Q: What does r²SCAN give for Y$_2$CoGa$_2$ (C2/m)?
A: The average DOS within approximately ±0.4 eV of the Fermi level is 0.729 states/eV per atom.